Simulation summary

Within r²SCAN, Pb2Nd2ZnW2O12 in R-3, rhombohedral is found to have a largest spin moment on one atom of 2.670 μB. Within r²SCAN, ScCuF6 in R-3m is found to have a largest spin moment on one atom of 1.152 μB.